Simulation summary

Q: What does ωB97M-V//ωB97X-D3(BJ) give for the gas-phase dissociation CH2FCH=CH2⁻ (in loosely held pieces) → CHFCHCH2⁻ + H (parent molecule: 3-fluoropropene) (remark: not checked against measurements; the ion is at best metastable)?
A: The energy change on dissociation at 0 K is 2.78 eV.

Task: estimate the ωB97M-V//ωB97X-D3(BJ) result for the gas-phase dissociation PCl2(NHMe)⁻ (in loosely held pieces) → PCl2 + NHMe⁻ (remark: not checked against measurements).
Answer: energy change on dissociation at 0 K 3.94 eV

Task: estimate the ωB97M-V//ωB97X-D3(BJ) result for the gas-phase dissociation MoO2Cl2(AsH3)⁻ (in loosely held pieces) → MoO2Cl(AsH3)⁻ + Cl (remark: not checked against measurements; a ground state's spin is unsure).
Answer: energy change on dissociation at 0 K 4.29 eV

Q: What does ωB97M-V//ωB97X-D3(BJ) give for the gas-phase dissociation HfF3(NMe2)⁻ → HfF2(NMe2)⁻ + F (remark: not checked against measurements)?
A: The energy change on dissociation at 0 K is 6.23 eV.

Task: estimate the ωB97M-V//ωB97X-D3(BJ) result for the gas-phase dissociation GeF4(OH2)⁻ (in loosely held pieces) → GeF3(OH2)⁻ (as loosely held pieces) + F (remark: not checked against measurements).
Answer: energy change on dissociation at 0 K 2.81 eV

Q: What does ωB97M-V//ωB97X-D3(BJ) give for the gas-phase dissociation MoOBr2⁺ → MoOBr⁺ + Br (remark: not checked against measurements)?
A: The energy change on dissociation at 0 K is 2.75 eV.

Q: What does ωB97M-V//ωB97X-D3(BJ) give for the gas-phase reaction FeOCl⁻ → FeO + Cl⁻ (remark: not checked against measurements; the double hybrid and the other functionals disagree)?
A: The energy change on dissociation at 0 K is 3.12 eV.

Q: What does ωB97M-V//ωB97X-D3(BJ) give for the gas-phase dissociation Mo(MeCp)(CO)2(NO)⁺ → Mo(MeCp)(CO)2⁺ + NO (remark: not checked against measurements; far from the other functionals; the double hybrid and the other functionals disagree; a ground state's spin is unsure)?
A: The energy change on dissociation at 0 K is 2.48 eV.

Task: estimate the ωB97M-V//ωB97X-D3(BJ) result for Ni(C₂H₄)(CO)⁺ → Ni(CO)⁺ + C₂H₄ (gas phase) (remark: not checked against measurements; unsure, as CCSD(T) disagrees; the double hybrid and the other functionals disagree).
Answer: energy change on dissociation at 0 K 1.94 eV

Task: estimate the ωB97M-V//ωB97X-D3(BJ) result for the gas-phase dissociation SnH2(vinyl)⁺ → SnH2⁺ (as loosely held pieces) + C2H3 (remark: not checked against measurements).
Answer: energy change on dissociation at 0 K 2.82 eV

Q: What does ωB97M-V//ωB97X-D3(BJ) give for CF₃NO⁻(g) → CF₃(g) + NO⁻(g) (parent molecule: trifluoronitrosomethane) (remark: not checked against measurements)?
A: The energy change on dissociation at 0 K is 3.42 eV.

Task: estimate the ωB97M-V//ωB97X-D3(BJ) result for the gas-phase dissociation PbMe4⁺ → PbMe3 + CH3⁺ (remark: not checked against measurements).
Answer: energy change on dissociation at 0 K 4.06 eV

Q: What does ωB97M-V//ωB97X-D3(BJ) give for the gas-phase dissociation FNO2⁺ (in loosely held pieces) → FNO⁺ (as loosely held pieces) + O (remark: not checked against measurements)?
A: The energy change on dissociation at 0 K is 2.79 eV.

Q: What does ωB97M-V//ωB97X-D3(BJ) give for the gas-phase reaction InFBr₂⁻ → InBr₂ + F⁻ (remark: not checked against measurements)?
A: The energy change on dissociation at 0 K is 3.56 eV.

Task: estimate the ωB97M-V//ωB97X-D3(BJ) result for the gas-phase dissociation Ge(CH2tBu)Cl3⁺ → Ge(CH2tBu)Cl2⁺ + Cl (remark: not checked against measurements; the ion is at best metastable).
Answer: energy change on dissociation at 0 K 1.37 eV

Task: estimate the ωB97M-V//ωB97X-D3(BJ) result for the gas-phase dissociation IrCp(CO)(PMe3)⁺ → IrCp(CO) + PMe3⁺ (remark: not checked against measurements; a ground state's spin is unsure).
Answer: energy change on dissociation at 0 K 4.63 eV

Task: estimate the ωB97M-V//ωB97X-D3(BJ) result for the gas-phase dissociation Nb(NtBu)H3⁺ (rearranged) → Nb(NtBu)H2⁺ (rearranged) + H (remark: not checked against measurements; unsure, as CCSD(T) disagrees; a ground state's spin is unsure).
Answer: energy change on dissociation at 0 K 2.43 eV

Task: estimate the ωB97M-V//ωB97X-D3(BJ) result for the gas-phase fragmentation [Al(NH₃)]⁺ → Al⁺ + NH₃ (remark: not checked against measurements).
Answer: energy change on dissociation at 0 K 1.40 eV

Q: What does ωB97M-V//ωB97X-D3(BJ) give for I⁺ elimination from MoO₂I₂⁺ in vacuum to yield MoO₂I (remark: not checked against measurements; includes a large, rough spin-orbit shift)?
A: The energy change on dissociation at 0 K is 3.10 eV.

Task: estimate the ωB97M-V//ωB97X-D3(BJ) result for the gas-phase reaction InH₂(PH₃)⁻ → InH(PH₃) + H⁻ (remark: not checked against measurements).
Answer: energy change on dissociation at 0 K 2.05 eV

Task: estimate the ωB97M-V//ωB97X-D3(BJ) result for the gas-phase dissociation B(SMe)3⁻ → B(SMe)2 + SMe⁻ (remark: not checked against measurements; the ion is at best metastable).
Answer: energy change on dissociation at 0 K 2.11 eV

Task: estimate the ωB97M-V//ωB97X-D3(BJ) result for the breakup of the free negative ion MoH₂Cl₃⁻ into MoHCl₃⁻ and H fragments (remark: not checked against measurements).
Answer: energy change on dissociation at 0 K 2.00 eV

Task: estimate the ωB97M-V//ωB97X-D3(BJ) result for the gas-phase dissociation guan⁻ → (CH3)2CHNC(N(CH3)2)NC(CH3)2 + H⁻ (parent molecule: the neutral radical of the N,N'-diisopropyl-2-dimethylamidoguanidinato ligand) (remark: not checked against measurements).
Answer: energy change on dissociation at 0 K 2.36 eV

Task: estimate the ωB97M-V//ωB97X-D3(BJ) result for the gas-phase dissociation PtMe(cod)⁺ → Pt(cod)⁺ + CH3 (cod: 1,5-cyclooctadiene) (remark: not checked against measurements).
Answer: energy change on dissociation at 0 K 2.68 eV